Computed values

crystal	space group	system	method	ionization potential [eV]
Ga2SSeTe	Cm	(010) surface, 7.8 Å film	DFT (r2SCAN)	5.9